Calculated properties

Calculations on ZrMnSb (P4/nmm, tetragonal) with r2SCAN yield a theoretical density of 7.811 g cm⁻³, a mean nearest-neighbour distance of 2.656 Å, a lattice parameter along the a axis of 4.238 Å, a lattice constant c of 6.342 Å and a mean Zr-site bond distance (CN = 4) of 2.719 Å.
Calculations on Zr<sub>2</sub>Cr<sub>2</sub>CN<sub>3</sub> (Imm2, orthorhombic) with PBEsol+DMFT yield a maximum PM-phase persistent d-shell moment of 0.630 Bohr magnetons, a largest unscreened (instantaneous) d-shell local moment of 1.964 Bohr magnetons and a quasiparticle mass enhancement 1/Z of 1.648.
With HSE06, we obtain for Sn<sub>2</sub>As<sub>2</sub>Te<sub>5</sub> (P-3m1, trigonal) ((0001) in-plane biaxial strain of -1.5%, no out-of-plane cell relaxation) (remark: doubtful) a calculated lowest direct band-gap energy E<sub>dir</sub> of 0.366 eV.
Calculations on Cu3Au-type PtNi<sub>3</sub> (non-spin-polarized) with r2SCAN yield a density of states within about 0.4 eV of the Fermi energy of 1.942 states/eV per atom and a total energy minus that of the run with ferromagnetic starting moments of 109.0 meV per Ni atom.
With HSE12s+SOC, we obtain for GaPbBi<sub>2</sub> (Fm-3m, cubic) a lowest zone-center optical phonon frequency (negative if imaginary) of 45.73 cm^-1.
Calculations on SiGe<sub>3</sub>N<sub>4</sub>O<sub>2</sub> (P1, triclinic) (+3% biaxial strain parallel to (001)) with B1WC yield a calculated lowest direct band-gap energy E<sub>dir</sub> of 4.402 eV.
Calculations on HgZn4S2Se3 (R3m) (-1.6% biaxial strain in the (10-10) plane) with r2SCAN yield an energy difference ΔE with respect to the unstrained lattice of 4.226 meV/atom and an average in-plane stress (σ<sub>xx</sub> + σ<sub>yy</sub>)/2 (tensile > 0) of -1.824 GPa.
With PBEsol, we obtain for Hg<sub>2</sub>SeTe (P-4m2, tetragonal) (P-4m2 atomic arrangement with 67% mixed pairs) an E − E(P-4m2 order, 33% unlike pairs) of 2.892 meV/atom.
With HSE06, we obtain for KOsF<sub>6</sub> (R-3, rhombohedral) (remark: doubtful: it includes the strain energy of another functional's geometry) a ΔE<sub>f</sub> of -2.23 eV per atom.
With PET-OMat-S (machine-learned potential), we obtain for TiZnAl (P63/mmc) a VRH shear modulus G of 78.87 GPa, a Young's modulus E in the Hill approximation of 189.1 GPa, a stiffness matrix element C11 of 213.9 GPa, a stiffness matrix element C12 of 62.83 GPa, a stiffness matrix element C13 of 54.07 GPa and a stiffness matrix element C33 of 176.9 GPa.
Calculations on C<sub>4</sub>H<sub>8</sub>N<sub>2</sub>S<sub>2</sub> (C2/c, monoclinic) with HSE06+D3 yield a lattice parameter along the a axis of 12.38 Å, a b-axis lattice constant of 4.721 Å, a lattice constant c of 10.84 Å, a theoretical density of 1.589 g cm⁻³, a mean nearest-neighbour distance of 1.220 Å and a β angle of the conventional unit cell of 102.0 deg.
Calculations on PbTiAs<sub>2</sub>O<sub>8</sub> (P-3, trigonal) with MACE-MPA-0 (machine-learned potential) yield a bulk elastic modulus of 44 GPa.
Calculations on Pb<sub>2</sub>ZrSnO<sub>6</sub> (Pm, monoclinic) with mBJ yield a m<sub>e</sub>* of 0.46 m0.
With r2SCAN, we obtain for CaInBr<sub>3</sub> (R3m, rhombohedral) a bulk elastic modulus of 18 GPa.
Calculations on ZrTiSe3Te (Cm) (-3% biaxial strain in the (100) plane) with TM yield a density of states within about 0.2 eV of the Fermi energy of 0.249 states/eV per atom.
With r2SCAN, we obtain for HfTiAu<sub>8</sub>Zn<sub>6</sub> (Cmmm, orthorhombic) (+2.4% strain along the [100] axis, no transverse cell relaxation) a mean nearest-neighbour distance of 2.765 Å, a shortest center-to-vertex distance in the Au coordination polyhedron of 2.736 Å and a first-shell Au bond distance (max.) of 3.362 Å.
Calculations on Sc<sub>3</sub>InO (Pm-3m, cubic) with r2SCAN yield a ΔE<sub>f</sub> of -1.64 eV per atom.
With r2SCAN, we obtain for Hf<sub>2</sub>Zr<sub>2</sub>Al<sub>3</sub> (P6/mmm, hexagonal) (-1% biaxial strain parallel to (0001)) a lattice parameter along the a axis of 5.325 Å, a lattice constant c of 5.449 Å, a theoretical density of 7.699 g cm⁻³, a mean nearest-neighbour distance of 2.773 Å, a shortest center-to-vertex distance in the Al coordination polyhedron of 2.662 Å and a first-shell Al bond distance (max.) of 3.128 Å.
Calculations on ZrTiO<sub>4</sub> (I-4m2, tetragonal) with RPA@r2SCAN yield a ΔE<sub>f</sub> of -3.37 eV per atom. In the lab, ZrTiO4 (Pbcn) shows a formation enthalpy of -2024.1 kJ/mol (298 K).
With r2SCAN, we obtain for Sr2RhMnN (P4/mmm) a magnetic moment per atom of 0.90 Bohr magnetons per atom.
With HSE06, we obtain for Al5As4Sb (I-4) (remark: doubtful) a m<sub>e</sub>* of 0.31 m0.
Calculations on SO<sub>2</sub>Cl<sub>2</sub> (Fdd2, orthorhombic) with ωB97X yield a calculated lowest direct band-gap energy E<sub>dir</sub> of 11.19 eV.
Calculations on C16H11ISe (P1) with r2SCAN+D3(BJ) (remark: doubtful) yield a m<sub>e</sub>* of 2.46 m0.
Calculations on IrAu<sub>5</sub> (C2/m, monoclinic) with HSE06 yield a ΔE<sub>f</sub> of 0.21 eV per atom.